Simulation summary

amorphous SiO<sub>2</sub> with 4.1 OH/nm², band of the N-C stretch of CH2 bonded to C and N (mixed with the N-C stretch of CH3 bonded to N; C-C stretch of CH3 bonded to C; the 2nd highest in wavenumber of 3 such; one mode per cell) at the reacting site before the step O-H* + O-Hf(NEtMe)3* → (O)2Hf(NEtMe)2* + HNEtMe (earlier: Hf(NEtMe)4 binds at O-H and loses NEtMe as HNEtMe), computational cell 1.5 nm² in area by PBEsol (remark: not checked against measurements; one small patch, and a learned potential made the glass) => infrared intensity (per cell, field normal to the surface) 2.1 km/mol
(2×1)-reconstructed Si(100) surface with each dimer atom capped by a single H, band of the skeletal bend at C bonded to two C and O (mixed with the skeletal bend at Ir bonded to four O and Si; the 4th highest in wavenumber of 4 such; 2 modes per cell) at the reacting site after the step Si-H* + Ir(acac)3 → Si-Ir(acac)2* + Hacac, computational cell 1.2 nm² in area by rev-vdW-DF2 (remark: not checked against measurements; the product may have lower forms) => infrared intensity (per cell, field normal to the surface) 0.0 km/mol
amorphous InGaZnO4 with 6.9 OH per nm², band of the Ga-O stretch of O bonded to Ga, Hf, In and Zn (mixed with the Zn-O stretch of O bonded to Ga, Hf, In and Zn; one mode per cell) at the reacting site after the step O-HfCl3* + H2O → O-HfCl2(OH)* + HCl (earlier: HfCl4 binds at O-H and loses Cl as HCl), 1.2 nm² cell by PBEsol (remark: not checked against measurements; one small patch, and a learned potential made the glass; other bonds also changed, which the equation doesn't show; the product may have lower forms; rough, from few k-points) => infrared intensity (per cell, summed over both in-plane directions) 280 km/mol